Computed values

* wurtzite AlN [P63mc], Sb on Al's site: r2SCAN meta-GGA m_loc(Sb), q = -1, PAW-sphere projection 0.20 μ_B